Simulation summary

BEEF-vdW run on CoO2Pt delafossite, P replacing Co (P(Co)), 1 out of 7 finished: density of states within about 0.4 eV of the Fermi level = 0.441 states/eV per atom, spin polarisation near the Fermi level = 31.73 %, net spin moment of the cell = 1.776 μB, largest spin moment on one atom = 0.261 μB
DFT (PBEsol) run on tetragonal Pd2Sc3 (P4/mmm, no. 123) finished: density of states within about 0.2 eV of the Fermi level = 1.038 states/eV per atom
r2SCAN+rVV10 run on hexagonal MoPd3Pt3 (P63/m, no. 176) finished: calculated band gap = 0.00 eV
hybrid DFT (HSE06) run on orthorhombic Ru2TaTi (Cmmm, no. 65), neutral missing Ta atom (V(Ta)) (next to 8 Ru, 4 Ta and 2 Ti), 24-atom simulation cell, with respect to the elemental phases (remark: doubtful: it includes the strain energy of another functional's geometry) finished: formation energy = 1.08 eV
hybrid DFT (HSE06) run on orthorhombic Ge6TaZr2 (C222, no. 21), (001) facet, film 13.9 angstroms in thickness (remark: doubtful: it includes the strain energy of another functional's geometry) finished: surface energy = 1.69 J/m2
r2SCAN+D3(BJ) run on triclinic Hf4SSe4Te3 (P1, no. 1) finished: lattice constant a = 3.809 Å, lattice constant b = 6.591 Å, lattice constant c = 13.44 Å
DFT (PBEsol) run on tetragonal CuHfPd (P4/mmm, no. 123), (110) facet, film 4.7 angstroms in thickness finished: work function = 4.24 eV
DFT (PBEsol) run on tetragonal CrN3TiZr (I4mm, no. 107) finished: elastic constant C13 = 116.8 GPa, elastic constant C33 = 525.8 GPa, elastic constant C44 = 114.7 GPa, largest spin moment on one atom = 2.079 μB, Poisson's ratio (Hill average) = 0.250, longitudinal speed of sound in a polycrystal = 8.440 km/s